First-principles data

An In atom (bonded to 5 O; to 4 O without the defect; 2.45 Å from the defect) at interstitial H (charge +1; as a hydroxyl; nearest metals In at 2.4 Å, In at 2.6 Å, Ga at 3.0 Å, In at 3.1 Å and In at 3.3 Å) in amorphous InGaZnO_x (In/Ga/Zn molar ratio 3/2/1) was studied in HSE06 on r²SCAN geometries (remark: such values missed their lab check, which had only other elements; a learned potential made the glass), where its ¹¹⁵In quadrupolar coupling constant C_Q equals -329 MHz.
Within LAK on r²SCAN geometries, an In atom (bonded to 5 O; 3.05 Å from the defect) at an O vacancy holding one H (charge +1; as H on metal; the missing O was bonded to 2 In and 1 Ga; nearest metals Ga at 1.9 Å, In at 2.1 Å, In at 2.4 Å, Ga at 3.0 Å and In at 3.1 Å) in amorphous ternary oxide containing indium and gallium in a mole ratio of 2 to 1 (remark: such values missed their lab check, which had only other elements; a learned potential made the glass) is found to have a ¹¹⁵In quadrupolar coupling constant C_Q of -178 MHz.
An In atom (bonded to 5 O; 3.60 Å from the defect) at an O vacancy holding one H (charge -1; as H on metal; the missing O was bonded to 1 In and 3 Ga; nearest metals In at 1.5 Å, Ga at 1.7 Å, Ga at 2.1 Å, Ga at 2.7 Å and Ga at 3.0 Å) in amorphous ternary oxide containing indium and gallium in a mole ratio of 1 to 1 was studied in LAK on r²SCAN geometries (remark: such values missed their lab check, which had only other elements; a learned potential made the glass; metals trap two of the electrons, and in HSE06 such forms are almost never as stable as charge +1; includes a lasting rearrangement of the glass), where its ¹¹⁵In quadrupolar coupling constant C_Q equals 346 MHz.
Within HSE06 on r²SCAN geometries, an In atom (bonded to 6 O; 3.68 Å from the defect) at interstitial H (charge -1; as H on metal; nearest metals Ga at 1.9 Å, Ga at 2.0 Å, In at 2.0 Å, Zn at 2.6 Å and In at 3.3 Å) in amorphous InGaZnO_x (In/Ga/Zn molar ratio 2/3/1) (remark: such values missed their lab check, which had only other elements; a learned potential made the glass; usually not the lowest form at this charge) is found to have a ¹¹⁵In quadrupolar coupling constant C_Q of 107 MHz.
An In atom (bonded to 6 O at 2.11 to 2.36 Å) in amorphous In-Ga-Zn oxide (In:Ga:Zn = 3:1:1) (defect-free, quenched sample 5) was studied in r²SCAN with semicore states (remark: such values missed their lab check, which had only other elements; a learned potential made the glass; the sign means little, as η is near 1), where its ¹¹⁵In quadrupolar coupling constant C_Q equals 171 MHz.
An In atom (with a share of the trapped electrons; neighbours O at 2.10, 2.20 and 2.21 Å; nearest metal In at 2.86 Å; 1.7 Å from the defect) at an O vacancy with one H 3.1 Å away (charge -1; as H on metal; the missing O was bonded to 1 In, 1 Ga and 2 Zn; the metals nearest to the vacant site are In at 1.7 Å, In at 2.1 Å, Zn at 2.2 Å, Ga at 2.7 Å and Zn at 3.2 Å) in amorphous InGaZnO_x (In/Ga/Zn molar ratio 1/1/2) was studied in HSE06 on r²SCAN geometries (remark: such values missed their lab check, which had only other elements; a learned potential made the glass; metals trap two of the electrons, and in HSE06 such forms are almost never as stable as charge +1; includes a lasting rearrangement of the glass), where its ¹¹⁵In quadrupolar coupling constant C_Q equals -268 MHz and its EFG tensor asymmetry equals 0.42.
Within r²SCAN with semicore states, an In atom (bonded to 6 O at 2.10 to 2.28 Å) in amorphous In-Zn oxide (In:Zn = 2:1) (defect-free, quenched sample 4) (remark: such values missed their lab check, which had only other elements; a learned potential made the glass) is found to have a ¹¹⁵In quadrupolar coupling constant C_Q of -180 MHz.
An In atom (bonded to 6 O; 2.66 Å from the defect) at an O vacancy with two H 2.2 and 4.7 Å away (charge +2; as one H on metal and a hydroxyl; the missing O was bonded to 2 In, 1 Ga and 1 Zn; the metals nearest to the vacant site are Zn at 2.0 Å, Ga at 2.1 Å, In at 2.5 Å, In at 2.9 Å and Ga at 3.2 Å) in amorphous In-Ga-Zn oxide (In:Ga:Zn = 1:2:1) was studied in HSE06 on r²SCAN geometries (remark: such values missed their lab check, which had only other elements; a learned potential made the glass), where its ¹¹⁵In quadrupolar coupling constant C_Q equals 171 MHz.
Within r2SCAN meta-GGA, an In atom (bonded to 5 O and 1 H; to 6 O without the defect; 2.44 Å from the defect) at interstitial H (charge -1; as H on metal; nearest metals In at 2.0 Å, In at 2.1 Å, In at 2.4 Å, In at 2.8 Å and In at 3.3 Å) in amorphous-phase In$_{2}$O$_{3}$ (remark: such values missed their lab check, which had only other elements; a learned potential made the glass; usually not the lowest form at this charge) is found to have a ¹¹⁵In quadrupolar coupling constant C_Q of 326 MHz and an EFG tensor asymmetry of 0.80.
An In atom (bonded to 5 O; 2.50 Å from the defect) at an O vacancy (charge +2; the missing O was bonded to 2 In and 2 Ga; nearest metals Ga at 1.7 Å, Ga at 2.2 Å, In at 2.5 Å, In at 2.9 Å and Ga at 3.1 Å) in amorphous In-Ga oxide (In:Ga = 1:5) was studied in r2SCAN meta-GGA (remark: such values missed their lab check, which had only other elements; a learned potential made the glass; includes a lasting rearrangement of the glass), where its ¹¹⁵In quadrupolar coupling constant C_Q equals 177 MHz and its EFG tensor asymmetry equals 0.31.
Within r²SCAN with semicore states, an In atom (bonded to 5 O at 2.08 to 2.38 Å) in amorphous In-Ga-Zn oxide (In:Ga:Zn = 5:1:6) (defect-free, quenched sample 6) (remark: such values missed their lab check, which had only other elements; a learned potential made the glass) is found to have a ¹¹⁵In quadrupolar coupling constant C_Q of 328 MHz.
An In atom (bonded to 6 O; 3.71 Å from the defect) at interstitial H (charge -1; as H on metal; nearest metals Zn at 1.6 Å, Zn at 1.7 Å, In at 2.8 Å, Zn at 2.8 Å and Zn at 3.3 Å) in amorphous ternary oxide containing indium and zinc in a mole ratio of 1 to 2 was studied in r2SCAN meta-GGA (remark: such values missed their lab check, which had only other elements; a learned potential made the glass; usually not the lowest form at this charge), where its ¹¹⁵In quadrupolar coupling constant C_Q equals 199 MHz and its EFG tensor asymmetry equals 0.42.
Within HSE06 on r²SCAN geometries, an In atom (bonded to 5 O; 3.45 Å from the defect) at an O vacancy holding two H (charge 0; as two H on metals; the missing O was bonded to 3 In; nearest metals In at 1.9 Å, In at 2.1 Å, In at 2.3 Å, In at 3.1 Å and Ga at 3.4 Å) in amorphous In-Ga-Zn oxide (In:Ga:Zn = 2:1:1) (remark: such values missed their lab check, which had only other elements; a learned potential made the glass) is found to have a ¹¹⁵In quadrupolar coupling constant C_Q of -218 MHz.
An In atom (bonded to 5 O and 1 H; to 5 O without the defect; 1.92 Å from the defect) at interstitial H (charge -1; as H on metal; nearest metals Zn at 1.7 Å, In at 1.9 Å, Zn at 2.9 Å, Zn at 3.3 Å and Zn at 3.4 Å) in amorphous ternary oxide containing indium and zinc in a mole ratio of 1 to 1 was studied in LAK on r²SCAN geometries (remark: such values missed their lab check, which had only other elements; a learned potential made the glass; usually not the lowest form at this charge; includes a lasting rearrangement of the glass), where its ¹¹⁵In quadrupolar coupling constant C_Q equals 251 MHz.
An In atom (bonded to 6 O; 3.37 Å from the defect) at interstitial H (charge -1; as H on metal; nearest metals Zn at 1.6 Å, In at 1.9 Å, Zn at 2.4 Å, Zn at 2.5 Å and Ga at 2.9 Å) in amorphous InGaZnO_x (In/Ga/Zn molar ratio 2/1/3) was studied in LAK on r²SCAN geometries (remark: such values missed their lab check, which had only other elements; a learned potential made the glass; usually not the lowest form at this charge; the sign means little, as η is near 1), where its ¹¹⁵In quadrupolar coupling constant C_Q equals 168 MHz.
Within HSE06 on r²SCAN geometries, an In atom (bonded to 6 O; 3.97 Å from the defect) at an O vacancy holding two H (charge +2; as one H on metal and a hydroxyl; the missing O was bonded to 3 Ga; nearest metals Ga at 1.8 Å, Ga at 2.3 Å, Ga at 2.7 Å, Ga at 3.0 Å and Ga at 3.0 Å) in amorphous ternary oxide containing indium and gallium in a mole ratio of 1 to 2 (remark: such values missed their lab check, which had only other elements; a learned potential made the glass) is found to have a ¹¹⁵In quadrupolar coupling constant C_Q of 160 MHz.
Within LAK on r²SCAN geometries, an In atom (bonded to 6 O at 2.12 to 2.52 Å) in amorphous ternary oxide containing indium and gallium in a mole ratio of 3 to 1 (defect-free, melt-quenched sample 5) (remark: such values missed their lab check, which had only other elements; a learned potential made the glass) is found to have a ¹¹⁵In quadrupolar coupling constant C_Q of 269 MHz.
Within r²SCAN with semicore states, an In atom (bonded to 4 O at 2.03 to 2.20 Å) in amorphous InGaZnO_x (In/Ga/Zn molar ratio 4/1/1) (defect-free, melt-quenched sample 6) (remark: such values missed their lab check, which had only other elements; a learned potential made the glass; the sign means little, as η is near 1) is found to have a ¹¹⁵In quadrupolar coupling constant C_Q of 321 MHz.
An In atom (bonded to 6 O; 3.83 Å from the defect) at an O vacancy with one H 4.0 Å away (charge -1; as H on metal; the missing O was bonded to 2 In and 1 Ga; the metals nearest to the vacant site are Zn at 1.7 Å, In at 2.0 Å, In at 2.5 Å, Zn at 3.0 Å and Ga at 3.5 Å) in amorphous InGaZnO$_{4}$ cooled from the melt at 270 K/ps was studied in r2SCAN meta-GGA (remark: such values missed their lab check, which had only other elements; a learned potential made the glass; it may ionize in a larger cell; metals trap two of the electrons, and in HSE06 such forms are almost never as stable as charge +1), where its ¹¹⁵In quadrupolar coupling constant C_Q equals 260 MHz and its EFG tensor asymmetry equals 0.26.
Within HSE06 on r²SCAN geometries, an In atom (bonded to 5 O; 2.92 Å from the defect) at an O vacancy holding two H (charge 0; as two H on metals; the missing O was bonded to 3 In; nearest metals In at 1.8 Å, In at 2.2 Å, In at 2.3 Å, In at 3.1 Å and In at 3.3 Å) in amorphous In-Zn oxide (In:Zn = 5:1) (remark: such values missed their lab check, which had only other elements; a learned potential made the glass; includes a lasting rearrangement of the glass) is found to have a ¹¹⁵In quadrupolar coupling constant C_Q of -266 MHz.
Within r2SCAN meta-GGA, an In atom (bonded to 5 O; 3.09 Å from the defect) at interstitial H (charge -1; as H on metal; nearest metals Ga at 1.6 Å, Zn at 1.8 Å, Ga at 2.8 Å, Ga at 2.9 Å and In at 3.1 Å) in amorphous InGaZnO_x (In/Ga/Zn molar ratio 1/4/1) (remark: such values missed their lab check, which had only other elements; a learned potential made the glass; usually not the lowest form at this charge; includes a lasting rearrangement of the glass; the sign means little, as η is near 1) is found to have a ¹¹⁵In quadrupolar coupling constant C_Q of -130 MHz and an EFG tensor asymmetry of 1.
Within HSE06 on r²SCAN geometries, an In atom (bonded to 5 O; to 6 O without the defect; 2.88 Å from the defect) at an O vacancy (charge +2; the missing O was bonded to 2 In and 2 Zn; nearest metals Zn at 2.2 Å, Zn at 2.2 Å, Ga at 2.7 Å, In at 2.8 Å and In at 2.9 Å) in amorphous InGaZnO_x (In/Ga/Zn molar ratio 1/1/4) (remark: such values missed their lab check, which had only other elements; a learned potential made the glass) is found to have a ¹¹⁵In quadrupolar coupling constant C_Q of 237 MHz.
Within HSE06 on r²SCAN geometries, an In atom (bonded to 5 O; to 6 O without the defect; 2.62 Å from the defect) at an O vacancy (charge 0; the missing O was bonded to 3 In and 1 Zn; nearest metals In at 1.7 Å, Zn at 1.8 Å, In at 2.1 Å, In at 2.6 Å and Zn at 3.5 Å) in amorphous InGaZnO_x (In/Ga/Zn molar ratio 2/1/2) (remark: such values missed their lab check, which had only other elements; a learned potential made the glass) is found to have a ¹¹⁵In quadrupolar coupling constant C_Q of 181 MHz.